Relaxed structures from a DFT study of HfF3 adsorbed on Si-terminated HfSi(210) (axes b < c < a)

They can include metastable forms and reference structures, such as a clean host or a free molecule. Learned potentials proposed many of the starting structures, and made any amorphous part.

A slab (F3Hf25Si24), relaxed in rev-vdW-DF2 with the first 20 atoms held:
52
Lattice="11.48 0 0 -4.7718 9.3161 0 0 0 22.5" pbc="T T F"
Si 0.788 1.233 6
Si 4.815 4.577 6
Si -1.598 5.891 6
Si 2.429 9.235 6
Hf 9.566 1.217 6.156
Hf 3.223 2.393 6.156
Hf 7.18 5.875 6.156
Hf 0.837 7.051 6.156
Hf 6.514 2.595 6.669
Hf 0.172 3.771 6.669
Hf 4.129 7.253 6.669
Hf -2.214 8.428 6.669
Si 4.923 0.411 6.825
Si 8.95 3.754 6.825
Si 2.537 5.069 6.825
Si 6.564 8.412 6.825
Si 2.329 3.303 8.543
Si 7.395 4.618 8.543
Si -0.057 7.961 8.543
Si 5.009 9.276 8.543
Hf 4.688 4.63 8.737
Hf 0.737 1.106 8.756
Hf -1.646 5.767 8.75
Hf 2.306 9.248 8.758
Hf 4.029 1.332 9.238
Hf 9.184 2.483 9.242
Hf 1.648 6.003 9.245
Hf 6.786 7.139 9.244
Si 0.076 3.762 9.341
Si -2.313 8.412 9.347
Si 6.477 2.495 9.373
Si 4.07 7.184 9.41
Si 4.926 3.331 11.082
Hf 2.219 3.341 11.19
Hf 7.364 4.535 11.164
Hf -0.155 7.972 11.185
Hf 4.974 9.188 11.204
Si -0.158 2.078 11.332
Si -2.548 6.727 11.326
Si 2.561 7.994 11.399
Hf 1.527 0.053 11.609
Hf -0.807 4.742 11.616
Hf 6.691 1.297 11.795
Hf 4.349 5.833 11.799
Si 3.912 1.152 12.023
Si 9.055 2.554 12.038
Si 1.563 5.858 12.051
Si 6.649 7.197 12.058
Hf 4.67 3.076 13.74
F 6.392 2.032 13.941
F 4.581 5.118 13.881
F 3.526 2.617 15.197

A slab (F3Hf25Si24), relaxed in rev-vdW-DF2 with the first 20 atoms held:
52
Lattice="11.48 0 0 -4.7718 9.3161 0 0 0 22.5" pbc="T T F"
Si 0.788 1.233 6
Si 4.815 4.577 6
Si -1.598 5.891 6
Si 2.429 9.235 6
Hf 9.566 1.217 6.156
Hf 3.223 2.393 6.156
Hf 7.18 5.875 6.156
Hf 0.837 7.051 6.156
Hf 6.514 2.595 6.669
Hf 0.172 3.771 6.669
Hf 4.129 7.253 6.669
Hf -2.214 8.428 6.669
Si 4.923 0.411 6.825
Si 8.95 3.754 6.825
Si 2.537 5.069 6.825
Si 6.564 8.412 6.825
Si 2.329 3.303 8.543
Si 7.395 4.618 8.543
Si -0.057 7.961 8.543
Si 5.009 9.276 8.543
Hf 4.689 4.629 8.747
Hf 0.734 1.118 8.753
Hf -1.652 5.773 8.755
Hf 2.306 9.264 8.758
Hf 4.026 1.337 9.224
Hf 9.179 2.475 9.249
Hf 1.646 6.003 9.242
Hf 6.784 7.149 9.249
Si 0.067 3.765 9.346
Si -2.319 8.425 9.344
Si 6.465 2.512 9.373
Si 4.069 7.187 9.411
Si 4.912 3.306 11.191
Hf 2.216 3.358 11.173
Hf 7.346 4.543 11.177
Hf -0.151 8.02 11.179
Hf 4.975 9.218 11.205
Si -0.147 2.093 11.337
Si -2.533 6.754 11.344
Si 2.567 7.993 11.373
Hf 1.575 0.099 11.613
Hf -0.8 4.76 11.624
Hf 6.738 1.27 11.762
Hf 4.379 5.861 11.801
Si 3.937 1.223 12.03
Si 9.065 2.582 12.049
Si 6.665 7.256 12.03
Si 1.574 5.878 12.052
Hf 6.132 3.836 13.781
F 6.475 1.833 13.892
F 4.584 5.155 13.886
F 7.355 4.555 15.04

A slab (F3Hf25Si24), relaxed in rev-vdW-DF2 with the first 20 atoms held:
52
Lattice="11.48 0 0 -4.7718 9.3161 0 0 0 22.5" pbc="T T F"
Si 0.788 1.233 6
Si 4.815 4.577 6
Si -1.598 5.891 6
Si 2.429 9.235 6
Hf 9.566 1.217 6.156
Hf 3.223 2.393 6.156
Hf 7.18 5.875 6.156
Hf 0.837 7.051 6.156
Hf 6.514 2.595 6.669
Hf 0.172 3.771 6.669
Hf 4.129 7.253 6.669
Hf -2.214 8.428 6.669
Si 4.923 0.411 6.825
Si 8.95 3.754 6.825
Si 2.537 5.069 6.825
Si 6.564 8.412 6.825
Si 2.329 3.303 8.543
Si 7.395 4.618 8.543
Si -0.057 7.961 8.543
Si 5.009 9.276 8.543
Hf 2.303 9.287 8.747
Hf 0.734 1.115 8.755
Hf 4.692 4.606 8.758
Hf -1.652 5.776 8.753
Hf 4.032 1.344 9.242
Hf 9.17 2.491 9.249
Hf 1.64 5.995 9.224
Hf 6.793 7.133 9.249
Si 0.067 3.767 9.344
Si -2.319 8.423 9.346
Si 6.455 2.529 9.411
Si 4.079 7.17 9.373
Hf 2.235 3.362 11.179
Hf 7.361 4.56 11.205
Hf -0.17 8.015 11.173
Si 2.526 7.964 11.19
Hf 4.96 9.201 11.178
Si -0.147 2.096 11.345
Si -2.533 6.751 11.337
Si 4.953 3.335 11.373
Hf 1.586 0.102 11.624
Hf -0.811 4.757 11.613
Hf 6.765 1.203 11.801
Hf 4.352 5.927 11.762
Si 9.051 2.598 12.03
Si 1.551 5.88 12.03
Si 6.68 7.24 12.05
Si 3.96 1.22 12.051
Hf 3.741 8.493 13.78
F 6.967 0.498 13.886
F 4.088 6.489 13.891
F 4.964 9.211 15.039

A slab (F3Hf25Si24), relaxed in rev-vdW-DF2 with the first 20 atoms held:
52
Lattice="11.48 0 0 -4.7718 9.3161 0 0 0 22.5" pbc="T T F"
Si 0.788 1.233 6
Si 4.815 4.577 6
Si -1.598 5.891 6
Si 2.429 9.235 6
Hf 9.566 1.217 6.156
Hf 3.223 2.393 6.156
Hf 7.18 5.875 6.156
Hf 0.837 7.051 6.156
Hf 6.514 2.595 6.669
Hf 0.172 3.771 6.669
Hf 4.129 7.253 6.669
Hf -2.214 8.428 6.669
Si 4.923 0.411 6.825
Si 8.95 3.754 6.825
Si 2.537 5.069 6.825
Si 6.564 8.412 6.825
Si 2.329 3.303 8.543
Si 7.395 4.618 8.543
Si -0.057 7.961 8.543
Si 5.009 9.276 8.543
Hf 4.687 4.622 8.742
Hf 2.304 9.252 8.73
Hf 0.736 1.106 8.754
Hf -1.659 5.767 8.765
Hf 4.036 1.326 9.243
Hf 9.189 2.479 9.23
Hf 1.637 6 9.238
Hf 6.79 7.145 9.243
Si 0.073 3.767 9.344
Si -2.315 8.415 9.349
Si 6.476 2.508 9.362
Si 4.064 7.183 9.357
Si 4.919 3.322 11.113
Hf 2.225 3.355 11.199
Hf -0.167 7.993 11.185
Hf 4.973 9.19 11.177
Si -0.144 2.077 11.323
Hf 7.329 4.513 11.302
Si 2.548 7.977 11.334
Si -2.561 6.729 11.374
Hf 1.559 0.067 11.622
Hf -0.807 4.736 11.627
Hf 4.315 5.875 11.606
Hf 6.726 1.221 11.722
Si 9.074 2.513 12.01
Si 6.606 7.222 12.034
Si 3.939 1.224 12.081
Si 1.574 5.862 12.058
Hf 5.344 3.279 13.699
F 6.998 4.365 13.731
F 6.544 1.628 13.869
F 4.126 3.832 15.072
